Calculated properties

r2SCAN meta-GGA predicts that a (0001)-oriented Zr5Tl2C3 surface (R-3m, #166) has a surface energy of 1.6 J/m². r2SCAN meta-GGA gives a (01-12)-oriented Fe3Ga2 surface (R-3m, #166) (remark: perhaps lowered by a distortion) a surface energy of 1.6 J/m². r2SCAN meta-GGA gives a (1 2 3)-oriented PtBe8Ge7As16 surface (I-4, #82) a surface energy of 1.0 J/m². DFT (PBEsol) gives a (0 0 1)-oriented Bi11CrF36 surface (C2, #5) a surface energy of 0.2 J/m². r2SCAN meta-GGA predicts that a (2 1 0)-oriented ordered Ga0.25Al0.75P surface (P-43m, #215) has a surface energy of 1.4 J/m². r²SCAN+U predicts that a (1 0 1)-oriented Ni18MnO20 surface (I4/mmm, #139) (remark: may be polar) has a surface energy of 2.1 J/m². r2SCAN meta-GGA predicts that a (1 1 2)-oriented TaNiSi surface (Pnma, #62) (non-spin-polarized) has a surface energy of 2.5 J/m². r2SCAN meta-GGA gives a (1 2 0)-oriented AgCd2GaS4 surface (P2, #3) a surface energy of 0.5 J/m².